Simulation summary

Compound  System  Functional  Remark  Energetically favored charge state with the Fermi level at the top of the valence band of amorphous InGa3Zn2O8 [e]  Charge state of lowest formation energy at the conduction band minimum of amorphous InGa3Zn2O8 [e]
tungsten substituting for hafnium near the interface of amorphous HfO2 on amorphous InGa3Zn2O8  0.6 Å into the amorphous HfO2 from interface 2, at a site bonded to 6 O  HISS  one site in one model; shallow levels aren't counted  2  1